First-principles data

Q: What does transition-state theory on ωB97M-V//r²SCAN+rVV10 give for the reaction MoO2Br* + H2 → MoHOBr(OH)* on methylated a-SiO2 (SiOCH model, 2.8 Si-CH3/nm², 1.4 OH/nm²) after the reaction O-H* + MoO2Br2 → O-MoO2Br* + HBr (10 Pa gas pressure, 1.45 nm² cell) (remark: not checked against measurements; one patch of a glass that a learned potential made; the product can fall back, so it assumes a further step that takes 1 s; the slab may have a lower form; with estimated vibrations)?
A: The log10 of the net rate per site in s⁻¹, ignoring competing reactions (150 °C) is -17.6, the log10 of the net rate per site in s⁻¹, ignoring competing reactions (250 °C) is -15.8, the log10 of the net rate per site in s⁻¹, ignoring competing reactions (350 °C) is -15.2 and the log10 of the net rate per site in s⁻¹, ignoring competing reactions (450 °C) is -14.7.

Task: estimate the transition-state theory on r²SCAN+rVV10 result for the reaction Mo(C6H6)2 → Mo(C6H6)* + C6H6 at a full inhibitor layer of acetic acid (bound by AcOH + NH2* → C2H3O2* + NH3; 4.3 per nm²), less one molecule per cell, on NH2/NH-terminated amorphous Si3N4 (4.3 NH2/nm², 4.3 NH/nm²) (10 Pa gas pressure, 1.16 nm² cell) (remark: not checked against measurements; a structure isn't fully relaxed; its edge-sharing tetrahedra may be unusually reactive; one patch of a glass that a learned potential made; the slab has a lower form; with estimated vibrations).
Answer: log10 of the net rate per site in s⁻¹, ignoring competing reactions (150 °C) -9.6, log10 of the net rate per site in s⁻¹, ignoring competing reactions (250 °C) -7.2 and log10 of the net rate per site in s⁻¹, ignoring competing reactions (350 °C) -5.6